First-principles data

crystal, symmetry, method, remark, result
AlIr2Ta, "P4/mmm, #123", r2SCAN, -, mean Bader basin volume (Ir) 20.8 Å³; mean Bader basin volume (Ta) 12.7 Å³; mean Bader basin volume (Al) 4.2 Å³
CoF6KRh, "P312, #149", r²SCAN+U shifted to the HSE06 gap, -, refractive index at long wavelengths 1.52; electronic permittivity 2.31; refractive index at 589 nm 1.54; birefringence at long wavelengths 0.047; birefringence at 589 nm 0.052; Abbe number 48
BCrNi, "C2/m, #12", r2SCAN, -, volume 9.3 Å³/atom
ClErH, "R-3m, #166", HSE06, 4f levels left out, theoretical band gap 0.00 eV
GaScTiZn, "F-43m, #216", r2SCAN, -, formation energy -0.43 eV/atom
Sc6Sn2P, P-62m, r2SCAN, -, interband ε2 (3 eV) 11; interband ε2 (5 eV) 8.5
RbMnTiS3, P-1, r2SCAN, -, volume 22.7 Å³/atom
Ba3S6UV, "R-3c, #167", r²SCAN+rVV10, -, formation energy -2.16 eV/atom
As4Ca3Ni3O16, "P21/c, #14", HSE06, -, theoretical band gap 3.83 eV
CuGa4Ir2Sr, "R-3m, #166", r2SCAN, -, interband ε2 (3 eV) 9.1; interband ε2 (5 eV) 6.3
Mg3Pt2Y, "Pmc21, #26", r2SCAN, -, interband ε2 (3 eV) 8.5; interband ε2 (5 eV) 5.0
CaPt2Sc2, "I4/mmm, #139", r2SCAN, -, states at the Fermi level per eV per atom of its element (Ca 3d) 0.35; states at the Fermi level per eV per atom of its element (Sc 3d) 0.85; states at the Fermi level per eV per atom of its element (Pt 5d) 0.10
BCa2Ir, "R3m, #160", r²SCAN+rVV10, -, interband ε2 (3 eV) 7.0; interband ε2 (5 eV) 2.9
Cu5In2Ni, "P4/mmm, #123", r2SCAN, -, bulk modulus 135 GPa
C2MoW, "Pmm2, #25", r2SCAN, -, unscreened plasma energy of free electrons 3.62 eV; least unscreened plasma energy over polarisations 3.38 eV; sunlight absorbed by an opaque piece 54 %; daylight through a 10 nm film 23 %; width of hyperbolic range 0.00 eV; mean interband ε2 from 800 to 2500 nm 7.1
HfO6Pb2Ti, "I4mm, #107", r²SCAN with spin–orbit coupling, -, r2SCAN gap with the coupling 2.56 eV
AlB2Mg2Rh5, "P4/mbm, #127", r2SCAN, -, states at the Fermi level per eV per atom of its element (Rh 4d) 0.30; states at the Fermi level per eV per atom of its element (Al 3p) 0.20; states at the Fermi level per eV per atom of its element (B 2p) 0.16
Sn7Cl2F12, P-6, r2SCAN, -, nearest neighbours (Sn–F) 2.06 Å; nearest neighbours (Sn–Cl) 3.16 Å
La2TiS5, Pnma, r2SCAN, -, field gradient Vzz (La) -5.03 ×10²¹ V/m²; field gradient's asymmetry (La) 0.86; quadrupole coupling size (La) 25.0 MHz; highest NQR line (La) 4.94 MHz; field gradient Vzz (Ti) 2.98 ×10²¹ V/m²; field gradient's asymmetry (Ti) 0.66
PaSe4Tb, "C2/m, #12", HSE06, 4f levels left out, theoretical least direct gap 1.96 eV; theoretical band gap with spin-orbit coupling 1.64 eV; theoretical least direct gap with spin-orbit coupling 1.78 eV
Rb2Pt3CmS6, "Fmmm, #69", r²SCAN+rVV10, -, mean Bader charge (Rb) 0.85 e; mean Bader charge (Pt) 0.19 e; mean Bader charge (Cm) 1.78 e; mean Bader charge (S) -0.68 e
SrMnGe2, P21/m, r2SCAN, -, formation energy -0.46 eV/atom
AsCl2Gd2, "P-3m1, #164", r²SCAN+rVV10, -, formation energy -2.19 eV/atom
Sc2Te, "Pnma, #62", r2SCAN, "metallic, and in good metals electrons carry most of the heat", bulk over shear modulus 1.71; longitudinal sound speed 5.04 km/s; transverse sound speed 2.89 km/s; mean sound speed 3.21 km/s; Debye temperature 333 K; minimum lattice thermal conductivity 0.73 W/(m K)
TaZn16, Cmcm, r2SCAN, -, plasma frequency 3.24 eV; rms Fermi velocity 5.34 ×10⁵ m/s; resistivity times mean free path 27.5 ×10⁻¹⁶ Ω m²; lowest plasma frequency 2.75 eV; highest plasma frequency 3.69 eV; resistivity times mean free path along best axis 23.4 ×10⁻¹⁶ Ω m²
HSTb, "P-6m2, #187", r2SCAN, 4f levels left out, theoretical band gap 2.14 eV
NaZnSc(SO4)3, R3c, r2SCAN, -, electron mass (in the ab plane) 40 m_e; electron mass (along c) 38 m_e
Ge2RhYZn, "I-4m2, #119", r2SCAN, -, mean Bader charge (Y) 1.69 e; mean Bader charge (Rh) -0.79 e; mean Bader charge (Zn) 0.31 e; mean Bader charge (Ge) -0.61 e
MoNb6Sn, "Pm-3, #200", r2SCAN, -, formation energy -0.13 eV/atom
K2NbO6Pa, "P4mm, #99", r2SCAN, -, energy above hull 9 meV/atom; cohesive energy 6.22 eV/atom; density 5.55 g/cm³; formation energy with spin-orbit coupling -3.075 eV/atom
GaLaNiPRh, "P4/nmm, #129", r2SCAN, -, interband ε2 (3 eV) 10; interband ε2 (5 eV) 8.4
CsKTe2Tl2, "P-3m1, #164", r²SCAN+rVV10, -, electron effective mass 0.46 m_e